Calculated properties

Compound; Symmetry; Case; Theory; Result
Mg2Pt3Bi; P4/nmm; (001) surface; r²SCAN; non-dissociative H₂S adsorption energy with the r2SCAN functional -0.11 eV
rhombohedral Li₆Sr₂PbO₆; R3̄; -; GGA-PBEsol; net magnetic moment μ 0.00 μ_B/atom
CsAc2CuTeSe3; Cmcm; -; r2SCAN+rVV10; net magnetic moment μ 0.00 μ_B/atom
famatinite-type Ga₀.₇₅Al₀.₂₅As; -; -; r²SCAN; volume per atom 22.8 Å3/atom
Ti2Cd4N; P-3m1; -; r²SCAN; "D_calc 7.81 g/cc; energy relative to competing phases 1 meV atom⁻¹; crystal binding energy relative to isolated atoms 3.28 eV/atom; electronic density of states at the Fermi level N(E_F) 0.37 per eV per atom"
cubic La₃Pd₃Sb₄; I4̄3d; -; r2SCAN+rVV10; "D_calc 8.13 g/cc; energy relative to competing phases 34 meV atom⁻¹; crystal binding energy relative to isolated atoms 4.83 eV/atom; electronic density of states at the Fermi level N(E_F) 0.73 per eV per atom"
monoclinic HgMoO₄; P2/c; -; r2SCAN+U; heat of formation -1.45 eV/atom
hexagonal YZrWOs₃; P6₃mc; (213̄0) facet; r²SCAN; WF 3.79 eV
La2TaO5(OH); P21/c; -; HSE; "computed E_g^dir 5.69 eV; computed energy gap including spin-orbit interaction 5.68 eV; D_calc 7.51 g/cc; energy relative to competing phases -1 meV atom⁻¹"
orthorhombic LiVMoS₄; Pmma; -; r²SCAN; "surface energy weighted by Wulff facet area fractions 0.66 J/m²; Wulff area ratio A_{hkl}/A_total for the dominant form 59 %; Wulff shape flatness 3.17"
Sc10MgZr5Ru10Ag9; I4; -; r²SCAN; computed E_g 0.00 eV
cubic Hf₁₅ReC₁₆; Im3̄m; -; r²SCAN; bulk modulus B 251 GPa